{"formula": "NaYO₂ (sodium yttrium oxide)", "sg": "C2/c", "case": "(110) facet, outermost layer Na, subsurface O", "xc": "r²SCAN", "surface energy per unit area [J/m²]": 1.11}
{"formula": "Cu2FeSnS4", "sg": "P-42m", "case": "(001) surface, ending in half a plane of Cu over 2 S", "xc": "r²SCAN", "surface energy per unit area [J/m²]": 0.43}